Simulation summary

Task: estimate the r2SCAN+U result for Tl<sub>4</sub>PbPu<sub>3</sub>O<sub>12</sub> (Im-3m).
Answer: largest on-site spin moment (sphere-integrated) 1.97 μ_B